Computed values

At the r2SCAN+U and HSE06 level, LiLa4CoO8 [Cmmm] shows a strongest infrared line of 284 cm-1, a strongest infrared line's intensity of 2449 km/mol, a total infrared intensity of 11909 km/mol and a highest polar longitudinal frequency of 724 cm-1.

At the r²SCAN level, α-B [R-3m] shows a strongest infrared line of 716 cm-1, a strongest infrared line's intensity of 21.6 km/mol, a total infrared intensity of 39.4 km/mol and a highest polar longitudinal frequency of 949 cm-1.

According to r2SCAN+rVV10 and r2SCAN, Ba2GaSbO [P21/m] has a strongest infrared line of 479 cm-1, a strongest infrared line's intensity of 863 km/mol, a total infrared intensity of 2300 km/mol and a highest polar longitudinal frequency of 517 cm-1.

At the r2SCAN+rVV10 and r2SCAN level, Sr4BiSbO [I4mm] shows a strongest infrared line of 294 cm-1, a strongest infrared line's intensity of 1450 km/mol, a total infrared intensity of 2909 km/mol and a highest polar longitudinal frequency of 333 cm-1.

At the r²SCAN level, AgAl5S8 [F-43m] shows a strongest infrared line of 361 cm-1, a strongest infrared line's intensity of 4339 km/mol, a total infrared intensity of 8341 km/mol and a highest polar longitudinal frequency of 482 cm-1.

At the r²SCAN level, Sr2ZnWO6 [I4/m] shows a strongest infrared line of 612 cm-1, a strongest infrared line's intensity of 2508 km/mol, a total infrared intensity of 10242 km/mol and a highest polar longitudinal frequency of 751 cm-1.

According to r2SCAN+U and HSE06, RbCr(C2O4)2·2H2O [C2/m] has a strongest infrared line of 3203 cm-1, a strongest infrared line's intensity of 7354 km/mol, a total infrared intensity of 17507 km/mol and a highest polar longitudinal frequency of 3304 cm-1.

At the r²SCAN level, VIrSn [F-43m] shows a strongest infrared line of 195 cm-1, a strongest infrared line's intensity of 1785 km/mol, a total infrared intensity of 2099 km/mol and a highest polar longitudinal frequency of 249 cm-1.

According to r²SCAN, YInTeO6 [P312] has a strongest infrared line of 498 cm-1, a strongest infrared line's intensity of 1823 km/mol, a total infrared intensity of 6671 km/mol and a highest polar longitudinal frequency of 724 cm-1.

At the r²SCAN level, SrCaMg2F8 [I-4] shows a strongest infrared line of 502 cm-1, a strongest infrared line's intensity of 962 km/mol, a total infrared intensity of 3044 km/mol and a highest polar longitudinal frequency of 601 cm-1.

At the r²SCAN level, LiBeAs [P4/nmm] shows a strongest infrared line of 369 cm-1, a strongest infrared line's intensity of 736 km/mol, a total infrared intensity of 1462 km/mol and a highest polar longitudinal frequency of 570 cm-1.

According to r2SCAN+U and HSE06, CrNbF6 [P-1] has a strongest infrared line of 502 cm-1, a strongest infrared line's intensity of 835 km/mol, a total infrared intensity of 2978 km/mol and a highest polar longitudinal frequency of 684 cm-1.